Calculated properties

Within LDA, Cd₃Ga₂GeO₈ in Cm is found to have an electron effective mass of 0.19 m_e.

A 2D sheet of BiSb₅Te₉ in Cm (2 monolayers) was studied in LDA, where its electron effective mass equals 0.09 m_e.

Within PBE+D3(BJ), a 2D sheet of In₂SeS in P3m1 (3 monolayers) is found to have an electron effective mass of 0.16 m_e.

Within vdW-DF-cx, InGa₂AlO₆ (indium gallium aluminum oxide) in R3 is found to have an electron effective mass of 0.24 m_e.

TiC₂O₆ in C222 was studied in PBEsol, where its electron effective mass equals 1.97 m_e.

Within AM05, Cs4CaPbSn2Br12 in I4/mmm is found to have an electron effective mass of 0.21 m_e.

Within PBEsol, Li₄SiCPN₃ in Amm2 is found to have an electron effective mass of 0.60 m_e.

Ti₄N₄SO in Cm was studied in PBEsol+U, where its electron effective mass equals 0.93 m_e.

Within rSCAN, a sheet of 3R-MoS2 in R3m (1 layer) is found to have an electron effective mass of 0.47 m_e.

Within PBE, YNbO₄ (yttrium niobium oxide) in P2/c is found to have an electron effective mass of 1.99 m_e.

A 2D sheet of WMoSe₄ (tungsten molybdenum selenide) in C2/m (layer number N = 1) was studied in rev-vdW-DF2 (remark: doubtful), where its electron effective mass equals 0.50 m_e.

Within PBEsol, Pb₄HfZrSn₂O₁₂ in Amm2 is found to have an electron effective mass of 0.34 m_e.

Ga₃Al₂P₃As₂ in Imm2 was studied in PBEsol (remark: doubtful), where its electron effective mass equals 0.42 m_e.

SnGeSe2S2 in P2/m was studied in PBE+D3(BJ) (remark: doubtful: the gap is so narrow that the bands may be inverted), where its electron effective mass equals 0.41 m_e.

A 2D sheet of 2H-PbI₂ (3 monolayers) was studied in r2SCAN+D3(BJ), where its electron effective mass equals 0.27 m_e.

Within mBJ, Al₄B₄N₄AsP₃ in P6̄m2 is found to have an electron effective mass of 0.16 m_e.

La8O4SeS7 in P1 was studied in PBEsol (remark: doubtful), where its electron effective mass equals 1.53 m_e.

Within PBE, Cu₂GaAlO₄ (copper gallium aluminum oxide) in Pnnm is found to have an electron effective mass of 0.53 m_e.

Sc₃AlInN₅ (scandium aluminum indium nitride) in Imm2 was studied in PBEsol (remark: doubtful), where its electron effective mass equals 0.39 m_e.

Within PBE, ZnCdCu₂F₈ (zinc cadmium copper fluoride) in I422 (remark: doubtful) is found to have an electron effective mass of 3.08 m_e.

SrPbTi₂O₆ (strontium lead titanium oxide) in Fm3̄m was studied in r²SCAN (remark: doubtful), where its electron effective mass equals 0.65 m_e.

Zn3CdO4 in P-43m was studied in SCAN, where its electron effective mass equals 0.12 m_e.

Within BLYP+D3, Cs₂Mg₂Br₃I₃ in P6̄m2 is found to have an electron effective mass of 0.29 m_e.

Within r²SCAN, α-PtO₂ in P3̄m1 is found to have an electron effective mass of 0.88 m_e.

A 2D sheet of BN in Fmm2 (3 monolayers) was studied in LDA (remark: doubtful: this method may have relaxed the cell to another structure than the given one), where its electron effective mass equals 0.50 m_e.

Within PBE, Cs12BiSb3 in Pm-3m is found to have an electron effective mass of 0.14 m_e.

Within PBEsol, InGaAl₂Se₆ (indium gallium aluminum selenide) in P1 is found to have an electron effective mass of 0.16 m_e.

A 2D sheet of Sb₂S₃ in R3̄m (3 monolayers) was studied in SCAN, where its electron effective mass equals 0.16 m_e.

Within PBE, Al₂InGa₃As₂N₄ in P1 is found to have an electron effective mass of 0.13 m_e.

Within SCAN, SnPtS₄ (tin platinum sulfide) in Imma is found to have an electron effective mass of 0.45 m_e.

GaAlSbAs in I2₁2₁2₁ was studied in PBE, where its electron effective mass equals 0.04 m_e.

Within PBE+D3(BJ), HfSn3Se3S5 in Cm is found to have an electron effective mass of 0.54 m_e.